First-principles data

| Formula | Case | Method | Remark | Result |
|---|---|---|---|---|
| gas-phase reaction Si(NMe2)2(OiPr)2 → Si(NMe2)2(OiPr) + OiPr | - | CCSD(T)//PBE0-D3(BJ) | not checked against measurements | bond dissociation enthalpy at 298 K 527.3 kJ/mol |
| gas-phase reaction TaF(OH)4 → Ta(OH)4 + F | - | CCSD(T)//PBE0-D3(BJ) | - | bond dissociation enthalpy at 298 K 606.5 kJ/mol |
| the gas-phase reaction SnCl2(OH2) → SnCl2 + H2O | - | r²SCAN-D4//PBE0-D3(BJ) | not checked against measurements | bond dissociation enthalpy at 298 K 68.1 kJ/mol |
| gas-phase reaction In(OtBu) → In + OtBu | - | ωB97M(2)//PBE0-D3(BJ) | not checked against measurements; spin-orbit coupling is treated only roughly | bond dissociation enthalpy at 298 K 347.6 kJ/mol |
| the gas-phase reaction GaH2(NMe2) → GaH2 + NMe2 | - | CCSD(T)//PBE0-D3(BJ) | not checked against measurements | bond dissociation enthalpy at 298 K 350.5 kJ/mol |
| the gas-phase reaction HfMe3 → HfMe2 + Me | - | CCSD(T)//PBE0-D3(BJ) | not checked against measurements | bond dissociation enthalpy at 298 K 288.4 kJ/mol |
| gas-phase reaction Ag(nacnac) → Ag + nacnac | nacnac: N,N'-dimethyl-2,4-pentanediiminato | r²SCAN-D4//PBE0-D3(BJ) | not checked against measurements | bond dissociation enthalpy at 298 K 205.5 kJ/mol |
| gas-phase reaction Rh(Me-amd)(C2H4)2 → Rh(Me-amd)(C2H4) + C2H4 | Me-amd: N,N'-dimethylacetamidinato | r²SCAN-D4//PBE0-D3(BJ) | not checked against measurements | bond dissociation enthalpy at 298 K 176.5 kJ/mol |
| the gas-phase reaction Lu(NH2)3 → Lu(NH2)2 + NH2 | - | ωB97M-V//PBE0-D3(BJ) in PySCF | not checked against measurements | bond dissociation enthalpy at 298 K 409.2 kJ/mol |
| the gas-phase reaction Mo(OH)4 → Mo(OH)3 + OH | - | PBE0-D3(BJ) | not checked against measurements | bond dissociation enthalpy at 298 K 342.7 kJ/mol; entropy of reaction, ΔS_rxn (T = 298 K, P = 1 bar) 142 J/(mol K) |
| the gas-phase reaction SiMe3(nBu) → SiMe3 + nBu | - | PBE0-D3(BJ) | - | bond dissociation enthalpy at 298 K 354.1 kJ/mol; entropy of reaction, ΔS_rxn (T = 298 K, P = 1 bar) 194 J/(mol K) |
| gas-phase reaction TeI2 → TeI + I | - | r²SCAN-D4//PBE0-D3(BJ) | spin-orbit coupling is treated only roughly | bond dissociation enthalpy at 298 K 147.0 kJ/mol |
| gas-phase reaction InF2(OH) → InF(OH) + F | - | ωB97M(2)//PBE0-D3(BJ) | not checked against measurements | bond dissociation enthalpy at 298 K 435.1 kJ/mol |
| gas-phase reaction AlMe2Et → AlMeEt + Me | - | ωB97M-V//PBE0-D3(BJ) | not checked against measurements | bond dissociation enthalpy at 298 K 356.0 kJ/mol; Gibbs free energy change of the reaction at 298 K and 1 bar 315 kJ/mol; Gibbs free energy change of the reaction at 500 K and 1 bar 286 kJ/mol; Gibbs free energy change of the reaction at 700 K and 1 bar 257 kJ/mol |
| gas-phase reaction V(SiH3)Cl3 → VCl3 + SiH3 | - | ωB97M-V//PBE0-D3(BJ) | not checked against measurements; unsure, as CCSD(T) disagrees | bond dissociation enthalpy at 298 K 132.5 kJ/mol; Gibbs free energy change of the reaction at 298 K and 1 bar 88 kJ/mol; Gibbs free energy change of the reaction at 500 K and 1 bar 56 kJ/mol; Gibbs free energy change of the reaction at 700 K and 1 bar 25 kJ/mol |
| the gas-phase reaction VCl3(NCO) → VCl3 + NCO | - | ωB97M(2)//PBE0-D3(BJ) | not checked against measurements | bond dissociation enthalpy at 298 K 332.1 kJ/mol |
| the gas-phase reaction Zr(OH)3 → Zr(OH)2 + OH | - | ωB97M(2)//PBE0-D3(BJ) | not checked against measurements; a ground state's spin is unsure | bond dissociation enthalpy at 298 K 559.0 kJ/mol |
| gas-phase reaction LaCl3(NCMe) → LaCl3 + MeCN | NCMe: acetonitrile | CCSD(T)//PBE0-D3(BJ) | not checked against measurements | bond dissociation enthalpy at 298 K 108.2 kJ/mol |
| gas-phase reaction TeCl(SH) → TeCl + SH | - | r²SCAN-D4//PBE0-D3(BJ) | not checked against measurements; spin-orbit coupling is treated only roughly | bond dissociation enthalpy at 298 K 221.0 kJ/mol |
| the gas-phase reaction LuEt3 → LuEt2 + Et | - | PBE0-D3(BJ) | not checked against measurements | bond dissociation enthalpy at 298 K 253.8 kJ/mol; entropy of reaction, ΔS_rxn (T = 298 K, P = 1 bar) 209 J/(mol K) |
| the gas-phase reaction TaCl4(dmp) → TaCl4 + dmp | dmp: 3-dimethylaminopropyl | r²SCAN-D4//PBE0-D3(BJ) | not checked against measurements | bond dissociation enthalpy at 298 K 283.5 kJ/mol |
| gas-phase reaction AsCl2(NiPr2) → AsCl2 + NiPr2 | - | CCSD(T)//PBE0-D3(BJ) | not checked against measurements | bond dissociation enthalpy at 298 K 249.7 kJ/mol |
| the gas-phase reaction MoPhF5 → MoF5 + Ph | - | ωB97M-V//PBE0-D3(BJ) | not checked against measurements | bond dissociation enthalpy at 298 K 131.2 kJ/mol; Gibbs free energy change of the reaction at 298 K and 1 bar 74 kJ/mol; Gibbs free energy change of the reaction at 500 K and 1 bar 35 kJ/mol; Gibbs free energy change of the reaction at 700 K and 1 bar -3 kJ/mol |
| gas-phase reaction CrO2Me2 → CrO2Me + Me | - | PBE0-D3(BJ) | - | bond dissociation enthalpy at 298 K 219.3 kJ/mol; entropy of reaction, ΔS_rxn (T = 298 K, P = 1 bar) 169 J/(mol K) |
| gas-phase reaction Ru(EtCp)Et(CO)2 → Ru(EtCp)(CO)2 + Et | - | PBE0-D3(BJ) | not checked against measurements | bond dissociation enthalpy at 298 K 209.4 kJ/mol; entropy of reaction, ΔS_rxn (T = 298 K, P = 1 bar) 204 J/(mol K) |
| gas-phase reaction WMeF5 → WF5 + Me | - | r²SCAN-D4//PBE0-D3(BJ) | - | bond dissociation enthalpy at 298 K 209.4 kJ/mol |
| the gas-phase reaction AuCl(NCMe) → AuCl + MeCN | NCMe: acetonitrile | ωB97M-V//PBE0-D3(BJ) | this method missed its lab check | bond dissociation enthalpy at 298 K 166.6 kJ/mol; Gibbs free energy change of the reaction at 298 K and 1 bar 121 kJ/mol; Gibbs free energy change of the reaction at 500 K and 1 bar 89 kJ/mol; Gibbs free energy change of the reaction at 700 K and 1 bar 58 kJ/mol |
| gas-phase reaction Si(CF3)4 → Si(CF3)3 + CF3 | - | ωB97M(2)//PBE0-D3(BJ) | - | bond dissociation enthalpy at 298 K 350.1 kJ/mol |
| gas-phase reaction AlH2Br → AlH2 + Br | - | ωB97M-V//PBE0-D3(BJ) | not checked against measurements | bond dissociation enthalpy at 298 K 431.9 kJ/mol; Gibbs free energy change of the reaction at 298 K and 1 bar 395 kJ/mol; Gibbs free energy change of the reaction at 500 K and 1 bar 370 kJ/mol; Gibbs free energy change of the reaction at 700 K and 1 bar 345 kJ/mol |
| the gas-phase reaction BaMe2 → BaMe + Me | - | ωB97M-V//PBE0-D3(BJ) | not checked against measurements | bond dissociation enthalpy at 298 K 206.8 kJ/mol; Gibbs free energy change of the reaction at 298 K and 1 bar 173 kJ/mol; Gibbs free energy change of the reaction at 500 K and 1 bar 148 kJ/mol; Gibbs free energy change of the reaction at 700 K and 1 bar 123 kJ/mol |
| gas-phase reaction Co(CO)2(NO)(thf) → Co(CO)(NO)(thf) + CO | thf: tetrahydrofuran | r²SCAN-D4//PBE0-D3(BJ) | this method missed its lab check; the functionals disagree widely; the program warned about an electronic state | bond dissociation enthalpy at 298 K 155.1 kJ/mol |
| gas-phase reaction Ni(C2H4)(CO)3 → Ni(C2H4)(CO)2 + CO | - | PBE0-D3(BJ) | this method missed its lab check | bond dissociation enthalpy at 298 K 67.6 kJ/mol; entropy of reaction, ΔS_rxn (T = 298 K, P = 1 bar) 137 J/(mol K) |